Computed values

crystal & system & method & remark & E$_{B}$(Hf 4f7/2) (adsorbate-free surface E$_{vac}$ = 0, calibrated to one experimental line) [eV] \\
\hline
hydroxylated monoclinic HfO$_{2}$ (-111) facet with 2.3 terminal OH and 2.3 μ-OH groups per nm² & surface Hf atom (bonded to 6 O, and to Cl of the adsorbate; 1.6 Å below the adsorbate-free surface's top heavy atom; one of 2 alike) beside the adsorbed product of the step O-H* + TaCl5 → O-TaCl4* + HCl, 0.76 nm⁻² coverage & r2SCAN ΔSCF on r2SCAN+rVV10 geometries & its lab check passed, but had no case like this; its calibration, in a metal, may not carry over; the product may have lower forms; less sure for a transition metal in a compound & 21.56 \\